First-principles data

According to LDA, orthorhombic BaSrPdAg (Amm2, #38) has a volume of 28.5 Å³/atom.

At the HSE06 level, tetragonal Y3ScCu4 (P4/mmm, #123) (keeping the Y3ScIr4 lattice) shows a calculated band gap of 0.00 eV.

At the HSE06 level, rhombohedral GaSbAs2 (R-3m, #166) shows an elastic constant C13 of 53.17 GPa, an elastic constant C33 of 131.9 GPa, an elastic constant C44 of 54.05 GPa, a Poisson's ratio (Hill average) of 0.252, a longitudinal speed of sound in a polycrystal of 4.606 km/s and a transverse speed of sound in a polycrystal of 2.651 km/s.

According to PET-MAD-S 1.6 (machine-learned potential), trigonal ordered Ba0.5Ca0.5AgAs (P-3m1, #164) (under biaxial strain of -1% in the (11-20) plane) (remark: without LO-TO splitting) has a top optical phonon of 199 cm-1.

According to r2SCAN+D3(BJ), trigonal Ca2Al2Se5 (P-3m1, #164) (under biaxial strain of +1.5% in the (0001) plane) has a lowest optical phonon at the zone centre (negative if imaginary) of 39.83 cm⁻¹.

According to HSE06, tetragonal NbVO5 (P4/nmm, #129) has a calculated smallest direct gap of 3.159 eV.

According to LDA, monoclinic Tl2HgTe2 (P21/m, #11) has a volume of 30.8 Å³/atom.

At the HSE06+D3(BJ) level, trigonal Hf2SnSSe5 (P3m1, #156) (under uniaxial strain of +2.4% in the [11-20] direction) shows a calculated smallest direct gap of 1.686 eV, an energy relative to the unstrained cell of 4.984 meV/atom and a uniaxial stress, positive in tension of 2.756 GPa.

At the TASK level, trigonal Hg3Mg3Se5Te (P3m1, #156) shows a mean electron mass of 0.13 m_e.

At the WC level, Ba2ZrSnO6 (Fm-3m) shows a highest zone-centre vibration of the computed cell of 770.9 cm⁻¹.

At the r2SCAN level, hexagonal IrRh (P-6m2, #187) shows a density of states within about 0.2 eV of the Fermi level of 1.406 states/eV per atom, a mean Fermi velocity of 4.292 10⁵ m/s, a shear modulus (Hill average) of 131.1 GPa, a Young's modulus (Hill average) of 347.3 GPa, an elastic constant C11 of 553.1 GPa and an elastic constant C12 of 204.8 GPa.

At the PBEsol+SOC level, trigonal GeSiCSn (P3m1, #156) (under 10 GPa pressure) shows a density of states within about 0.2 eV of the Fermi level of 0.063 states/eV per atom.

At the HSE06+BSE level, hexagonal KLiS (P63/mmc, #194) shows a refractive index at 589 nm with excitons of 2.151.

According to r2SCAN+SOC, hexagonal Ti4InC2Se (P-6m2, #187) has a density of states within about 0.2 eV of the Fermi level of 0.261 states/eV per atom.

According to PET-MAD-S 1.6+D3(BJ) (machine-learned potential), SrOBr (C2/m) (at 6 GPa) has a volume of 19.7 Å³/atom.

At the PET-OMAD-S (machine-learned potential) level, BeCdSi2P4 (I-4) shows an elastic constant C44 of 61.21 GPa, a Poisson's ratio (Hill average) of 0.271, a longitudinal speed of sound in a polycrystal of 6.708 km/s, a transverse speed of sound in a polycrystal of 3.762 km/s and an elastic Debye temperature of 470.3 K.